DFT results

MgHfZn (100) surface (P4/nmm), 8.0 Å thick film by r²SCAN+SOC → average DOS within approximately ±0.2 eV of the Fermi level 0.601 states/eV per atom